{"formula": "non-crystalline In–Ga–Zn oxide with [In]:[Ga]:[Zn] = 2:1:3", "case": "Zn atom (bonded to 4 O; to 5 O without the defect; 2.49 Å from the defect) at an O vacancy holding one H (charge +1; as H on metal; the missing O was bonded to 2 In, 1 Ga and 1 Zn; nearest metals Ga at 1.7 Å, In at 2.2 Å, In at 2.5 Å, Zn at 2.5 Å and Ga at 3.2 Å)", "xc": "DFT (r2SCAN)", "remark": "such values missed their lab check; a learned potential made the glass", "⁶⁷Zn C_Q [MHz]": 22.6, "quadrupolar asymmetry parameter η_Q": 0.79}
{"formula": "a-InGaO (In:Ga = 1:1)", "case": "O atom (bonded to 1 In and 2 Ga; 3.92 Å from the defect) at an O vacancy holding one H (charge -1; as H on metal; the missing O was bonded to 1 In and 3 Ga; nearest metals In at 1.5 Å, Ga at 1.7 Å, Ga at 2.1 Å, Ga at 2.7 Å and Ga at 3.0 Å)", "xc": "DFT (r2SCAN)", "remark": "not checked against measurements; a learned potential made the glass; metals trap two of the electrons, and in HSE06 such forms are almost never as stable as charge +1; includes a lasting rearrangement of the glass; without the cell's charged background, about 0.2 eV higher per unit of positive charge; with the core hole its sign may differ", "initial-state O 1s binding energy relative to the average for oxygen in the defect-free film [eV]": 0.00, "O 1s binding energy shift in the initial-state approximation, relative to the same atom without the defect [eV]": -0.01}
{"formula": "MoSi2(110) surface step CH3CHCHC(a) → CH2CHCHC(a) + H(a) (tetragonal phase, Mo/Si-terminated)", "xc": "RPBE//rev-vdW-DF2", "forward activation barrier from the adsorbed reactant [eV]": 1.26}
{"formula": "beta-Si3N4", "case": "Mg_{Si}-Si_{N} complex, N site in a shell of 3 Si, mean radius 1.74 Å, charge states +3 and +2 with net moments of 0 μB and 1 μB respectively", "xc": "DD-r2SCAN", "remark": "it has rearranged away from the named sites; such values missed their lab check", "vertical optical emission energy, conduction band to defect, charge +3 before capture [eV]": 2.87, "optical ionization energy (vertical) for electron detrapping from charge +2 [eV]": 5.07, "vertical emission energy for radiative capture of a hole by the defect in charge state +2 [eV]": 1.88, "vertical absorption energy for exciting a valence band electron to the defect at charge +3 [eV]": 4.08}
{"formula": "gas-phase oxidative addition of SiH2Cl2 to Ir(Me-amd)(CO), giving Ir(Me-amd)(SiH2Cl)Cl(CO)", "case": "Me-amd: N,N'-dimethylacetamidinate", "xc": "PW6B95-D3(BJ)//ωB97X-D3(BJ)", "remark": "the same calculation in ωB97M-V missed its lab check on transition metals' reaction enthalpies", "enthalpy of reaction at 298 K [kJ mol⁻¹]": -202.3}
{"formula": "the reaction O2* → 2 O* on Al/Cu-terminated η2-CuAl(001) (axes b < c < a)", "xc": "RPBE//rev-vdW-DF2", "remark": "not checked against measurements", "ΔE of reaction with adsorbates at infinite separation [eV]": -3.79}
{"formula": "Ruddlesden-Popper Sr4Ti3O10 with 2 Sr replaced by Ca per 2 formula units", "case": "lowest arrangement found, stress-free, space group Pc, the ideal Ruddlesden-Popper cell's axes a ≤ b, single domain at 0 K and fixed strain", "xc": "DFT (LDA)", "remark": "the same calculation in r2SCAN+rVV10 missed its lab check; the Ruddlesden-Popper cell can't hold tilts that may lower it; the cell is polar, so this may be a frozen ferroelectric's response", "ε_r along b between E = −1 and +1 MV/cm": 95.7, "induced polarization along b at 1 MV/cm (stiffer sense) [μC/cm²]": 8.08, "charged energy density for a b-axis field of 1 MV/cm with the dielectrically stiffer polarity [J/cm³]": 3.75, "b-axis polarisation at 1 MV/cm relative to zero field (softer sense) [μC/cm²]": 8.70, "stored energy density at 1 MV/cm along the b axis for the softer field polarity [J/cm³]": 4.16}
{"formula": "adsorbate-free NiAl(110)", "case": "ordered monolayer of the phosphonic acid C11H26NO3P (R-PO(OH)2 → RPO3H* + ½ H2, R = 11-aminoundecyl), packing density 4.33 molecules/nm², 1 per supercell", "xc": "r2SCAN+rVV10 on rev-vdW-DF2 geometries", "remark": "not checked against measurements", "energy of reaction per attached molecule starting from the unfunctionalised substrate and the gas (negative if downhill) [eV]": -3.32, "substrate work function before coating [eV]": 4.90}
{"formula": "W(110), with half a layer of O in threefold hollows (2×1)", "case": "surface W atom (bonded to O and 10 W, and to Cl of the adsorbate; 1.1 Å below the adsorbate-free surface's top heavy atom; one of 4 alike) beside the adsorbed product of the step TiCl4 → TiCl3* + Cl*, coverage 0.88 per nm²", "xc": "r2SCAN on r2SCAN+rVV10 geometries", "remark": "the product may have lower forms", "ground-state partial charge on W from Bader analysis [e]": 0.33, "q_Bader(W) with the core hole (hole charge included) [e]": -0.23, "spread of initial-state W 4f7/2 binding-energy shifts over like sites (maximum minus minimum) [eV]": 0.26}
{"formula": "tetragonal MoSi2(110)/β-Si3N4(0001) coincidence interface with Co substituting for Mo", "case": "1 solute per 0.53 nm², 3:1 surface unit cell match, twist angle 29.9°, Si3N4 strain 3.1% and 2.8%", "xc": "DFT (PBEsol)", "remark": "the same calculation in r2SCAN missed its lab check; an idealized interface, with no sites tried inside the Si3N4; the fracture surfaces are metastable", "change in Griffith work of interfacial separation per solute atom (Rice-Wang, negative if embrittling), solute on the MoSi2 fracture surface [eV]": 0.48}
{"formula": "a free-standing (01-12) film of 8 cation layers cut from α (corundum, R-3c) Al2O3", "case": "indexed on a 4.8 × 4.8 × 13.0 Å cell, 2×2 cell, bare, doped with 1 La for Al per 97 Å² cell, dopants in the second cation layer", "xc": "r2SCAN+rVV10", "remark": "not checked against measurements", "mean Δ bond vector, doped vs undoped, in cation layer 1 from the dopant-side face [Å]": 0.14, "mean Δ bond vector, doped vs undoped, in cation layer 2 from the dopant-side face [Å]": 0.18, "mean Δ bond vector, doped vs undoped, in cation layer 3 from the dopant-side face [Å]": 0.08, "mean Δ bond vector, doped vs undoped, in cation layer 4 from the dopant-side face [Å]": 0.05, "mean Δ bond vector, doped vs undoped, in cation layer 5 from the dopant-side face [Å]": 0.02, "mean Δ bond vector, doped vs undoped, in cation layer 6 from the dopant-side face [Å]": 0.01}
{"formula": "amorphous In-Ga-Zn oxide (In:Ga:Zn = 10:1:1)", "case": "O atom (bonded to 2 In and 1 Ga; 1.72 Å from the defect) at interstitial H (charge -1; as a hydroxyl; nearest metals Ga at 2.4 Å, In at 2.6 Å, In at 2.7 Å, In at 2.7 Å and In at 3.2 Å)", "xc": "HSE06 on r2SCAN geometries", "remark": "such values missed their lab check; a learned potential made the glass; metals trap two of the electrons, and in HSE06 such forms are almost never as stable as charge +1; includes a lasting rearrangement of the glass", "¹⁷O QCC (C_Q) [MHz]": 4.60}